First-principles data

CaCuZn2 intermetallic [#63] was studied in r2SCAN meta-GGA, where its bulk modulus B_0 equals 48 GPa.